Simulation summary

CuPdRh6 [C2/m], C2/m order with 83% unlike pairs | hybrid DFT (HSE06) (remark: doubtful: it includes the strain energy of another functional's geometry) | relative energy taking the C2/m atomic ordering with 50% unlike-species pairs as zero -4.526 meV per atom
TiNiAl6 [C2] | BLYP (remark: doubtful: it includes the strain energy of another functional's geometry) | relative energy taking the C2/m atomic ordering with 50% unlike-species pairs as zero -22.32 meV per atom